Calculated properties

Crystal  System  Method  Remark  Core-level In 3d binding-energy shift (relative to its element's mean in the defect-free film) [eV]
amorphous InGaZnO4 (cooled at 270 K/ps)  In atom (with a share of the trapped electrons; neighbours O at 2.12, 2.13, 2.14 and 2.18 Å; nearest metal In at 3.08 Å; 1.67 Å from the defect) at an O vacancy (charge 0; the missing O was bonded to 2 In and 1 Ga; nearest metals In at 1.7 Å, In at 1.8 Å, Ga at 2.4 Å, Ga at 3.5 Å and In at 3.7 Å)  LAK ΔSCF on r2SCAN geometries  not checked against measurements; a learned potential made the glass; includes a lasting rearrangement of the glass  -0.21